Simulation summary

optB88-vdW predicts that monoclinic S7SeV2W2 (Pm) has a total magnetic moment per atom of 0.10 Bohr magnetons per atom.